Calculated properties

Zr$_{2}$SnSe$_{6}$ in P$\bar{3}$1m by r2SCAN+D3(BJ) => VRH shear modulus G 18.63 GPa, Young's modulus (Voigt–Reuss–Hill average) 46.74 GPa, second-order elastic constant C$_{11}$ 101.7 GPa, second-order elastic constant C$_{12}$ 29.22 GPa, second-order elastic constant C$_{13}$ 10.63 GPa, second-order elastic constant C$_{33}$ 31.89 GPa
Eu2HgSeTe2 in I4/mmm by SevenNet-l3i5 (machine-learned potential) => VRH shear modulus G 14.79 GPa, Young's modulus (Voigt–Reuss–Hill average) 38.65 GPa, second-order elastic constant C$_{11}$ 49.76 GPa, second-order elastic constant C$_{12}$ 25.24 GPa, second-order elastic constant C$_{13}$ 19.90 GPa, second-order elastic constant C$_{33}$ 73.30 GPa
Mo$_{5}$RuGe$_{2}$ in P$\bar{4}$m2 by MACE-MPA-0 (machine-learned potential) => VRH shear modulus G 77.03 GPa, Young's modulus (Voigt–Reuss–Hill average) 211.6 GPa, second-order elastic constant C$_{11}$ 386.9 GPa, second-order elastic constant C$_{12}$ 215.4 GPa, second-order elastic constant C$_{13}$ 217.6 GPa, second-order elastic constant C$_{33}$ 430.4 GPa
Hf$_{5}$P$_{4}$ in I4/m by PET-OMAD-S (machine-learned potential) => VRH shear modulus G 39.21 GPa, Young's modulus (Voigt–Reuss–Hill average) 105.6 GPa, second-order elastic constant C$_{11}$ 160.1 GPa, second-order elastic constant C$_{12}$ 124.4 GPa, second-order elastic constant C$_{13}$ 71.51 GPa, second-order elastic constant C$_{33}$ 176.6 GPa